DFT results

When O-vacancy defect in low-density a-InGaZnO₄ (5.53 g cm⁻³) (168-atom cell, configuration 5, Fermi energy at the conduction band edge, ½O₂ reference) is calculated with HSE06 (relaxed in HSE06) (remark: a learned potential made the glass; not checked against measurements), the ΔEf of the most stable configuration among the sites, q = 0 is 2.54 eV.